Calculated properties

Within LAK with a full core hole on r²SCAN geometries, an O atom (of a hydroxyl; neighbours Zn at 1.96 Å (which has 4 O), Zn at 1.96 Å (4 O), Zn at 2.19 Å (5 O); H at 0.978 Å; 0.98 Å from the defect) at interstitial H (charge +1; as a hydroxyl; nearest metals Zn at 2.4 Å, Zn at 2.5 Å, Zn at 2.5 Å, In at 2.6 Å and In at 3.0 Å) in amorphous 2:1:2 indium-gallium-zinc oxide (1 eV broadening, energy scale calibrated to ZnO's measured peak) (remark: not checked against measurements; a learned potential made the glass; includes a lasting rearrangement of the glass) is found to have a peak cross-section of the O K-edge absorption (1st of 3 peaks) of 1.37 Mb, a peak cross-section of the O K-edge absorption (2nd of 3 peaks) of 1.29 Mb and a peak cross-section of the O K-edge absorption (3rd of 3 peaks) of 0.50 Mb.
Within r2SCAN, a Zn atom (bonded to 4 O; 3.87 Å from the defect) at interstitial H (charge -1; as a hydroxyl; nearest metals Zn at 2.3 Å, Zn at 2.3 Å, Zn at 2.4 Å, Zn at 2.4 Å and Zn at 2.5 Å) in amorphous oxide of Ga and Zn in the atomic ratio 1:5 (remark: not checked against measurements; a learned potential made the glass; it may ionize in a larger cell; metals trap two of the electrons, and in HSE06 such forms are almost never as stable as charge +1; includes a lasting rearrangement of the glass; without the cell's charged background, about 0.2 eV higher per unit of positive charge; with the core hole its sign may differ) is found to have an initial-state Zn 1s binding-energy shift (relative to its element's mean in the defect-free film) of 0.13 eV and an initial-state Zn 1s binding-energy shift (relative to the same atom without the defect) of 0.13 eV.
Bi at the Σ11 (332)[1-10] symmetric tilt grain boundary in fcc Cu (one solute atom per 1.20 nm²) was studied in r2SCAN (remark: not checked against measurements), where its free-surface segregation energy from a substitutional site in bulk Cu (negative if bound) (solute at its most stable site on either fracture surface) equals -3.19 eV.
Within r2SCAN, a Cl substitutional on O in m-zirconia (on the O site with 3 Zr neighbours at a mean 2.09 Å, net spin 0 μB at charge +1 and 1 μB at charge 0) (remark: such energies were too low in their lab check) is found to have a vertical photoionization energy (electron release from charge 0) of 0.74 eV.
Within a mean-field microkinetic model on RPBE//rev-vdW-DF2 (worse than guessing on published processes), the Rh(hfac)(CO)2/O2 thermal ALD process for Rh on Rh(100) (doses: 10 Pa for 2 s then 100 Pa for 10 s, with 5 s purges, hfac: hexafluoroacetylacetonate) (remark: this model missed its lab check; depends on steps whose barriers are unknown; the model has no sink for the precursor's carbon, so any that stays limits growth; saturation is unsure, as dense layers rebuild the surface; no growth of Rh; that may be false, as this functional puts deposition too far uphill) is found to have a net Rh growth per cycle (200 °C) of 0.00 atoms/nm² and a net Rh growth per cycle (300 °C) of 0.00 atoms/nm².
Within RPBE//rev-vdW-DF2, the Ni(CH2CHCH2)2/NiAl(110) adsorption system (Al/Ni-terminated, 2.1 CH3CH(CH2)CH3/nm² preadsorbed) (0.94 nm² cell) (remark: the same calculation in rev-vdW-DF2 missed its lab check on clean surfaces) is found to have an adsorption energy (negative if bound) of 1.42 eV and a change in adsorption energy from the clean surface (positive if weaker) of 0.86 eV.
substitutional N on an O site near the amorphous SiO2/amorphous InGaZnO4 interface (6.5 Å into the amorphous InGaZnO4 from interface 1, at a site bonded to 1 Ga + 1 In + 1 Zn, Fermi level at the VBM of amorphous InGaZnO4, against N2 molecules and O2 molecules) was studied in HSE06 (remark: one site in one model; includes a wider rearrangement of the stack; not converged with the cell's size; an unsure charge correction; not checked against measurements), where its formation energy (charge +4) equals -4.99 eV and its formation energy (charge +3) equals -2.11 eV.
Within HISS, interstitial carbon near the 4H-SiC(1-100)/SiO2 interface (0.6 Å into the amorphous SiO2 from interface 2, bonded to 1 C + 1 O at charge +2, bonded to 1 C + 2 Si at charge -2) (remark: one site in one model; the same calculation in HSE06 missed its lab check) is found to have a transition level above valence band of 4H-SiC (+2/+1) of 0.53 eV, a transition level above valence band of 4H-SiC (+1/0) of 1.94 eV and a transition level above valence band of 4H-SiC (0/-1) of 3.30 eV.
Zn single atom + V_Te(top) + V_Te(bottom), same column, in free-standing 1H-MoTe2 monolayer was studied in RPBE on r²SCAN+rVV10 geometries (remark: the same calculation in r2SCAN+rVV10 missed its lab check; the path didn't fully converge; may not be converged), where its energy relative to the free atom (at the transition state for passing through) equals 0.73 eV and its energy relative to an adatom on the pristine sheet (at the transition state for passing through) equals 0.60 eV.
Within transition-state theory with Eckart tunneling on ωB97M-V//ωB97X-D3(BJ), the gas-phase protolysis MoBr4 + (CH3)2NNH2 → Mo(CH3N(CH3)NH)Br3 + HBr (remark: this method missed its lab check on rates; overstated, as the saddle lies below the reactants) is found to have a log10 of the rate constant in cm³ molecule⁻¹ s⁻¹ (100 °C, high-pressure limit) of -12.7, a log10 of the rate constant in cm³ molecule⁻¹ s⁻¹ (200 °C, high-pressure limit) of -13.2, a log10 of the rate constant in cm³ molecule⁻¹ s⁻¹ (300 °C, high-pressure limit) of -13.4 and a log10 of the rate constant in cm³ molecule⁻¹ s⁻¹ (400 °C, high-pressure limit) of -13.6.
A surface Hf atom (bonded to 4 O and 2 F, and to S of the adsorbate; 1.0 Å below the adsorbate-free surface's top heavy atom) beside intact adsorbed EtSH on fluorinated monoclinic HfO2(001) surface with 7.6 bridging F atoms per nm² (coverage 0.95 per nm²) was studied in r²SCAN on r²SCAN+rVV10 geometries (remark: one of several forms of this termination; the surface is metastable, as it has a lower form), where its Bader charge of Hf (ground state) equals 2.62 e and its Bader charge of Hf (with the core hole, counting its charge) equals 2.75 e.
the surface reaction CH3OH(ads) + F(ads) → CH3O(ads) + HF(ads) on Mo(321) bearing 10.8 preadsorbed F per nm² (1.11 nm² cell) was studied in optB88-vdW//rev-vdW-DF2 (remark: the same calculation in rev-vdW-DF2 missed its lab check on clean surfaces' barriers; it binds differently on the clean surface), where its energy of the transition state less that on the clean surface, both relative to the gas equals 1.14 eV.